{"compound": "ordered In0.25Al0.75As0.25Sb0.75", "space_group": "R3m", "method": "SevenNet-0 (machine-learned potential)", "elastic stiffness c44 [GPa]": 16.04, "VRH Poisson's ratio": 0.340, "Vickers hardness (empirical model) [GPa]": 2.614, "longitudinal wave speed cL in a polycrystal [km/s]": 4.037, "polycrystalline shear wave velocity [km/s]": 1.987, "θD from elastic constants [K]": 213.5}
{"compound": "CoCuAl", "space_group": "I4mm", "method": "PET-OMat-S (machine-learned potential)", "elastic stiffness c44 [GPa]": 113.6, "VRH Poisson's ratio": 0.306, "longitudinal wave speed cL in a polycrystal [km/s]": 5.917, "polycrystalline shear wave velocity [km/s]": 3.127, "θD from elastic constants [K]": 455.3}